Simulation summary

Task: estimate the DFT (LDA) result for Ge3S2Se in P-3m1, #164.
Answer: average volume per atom 20.0 Å³ per atom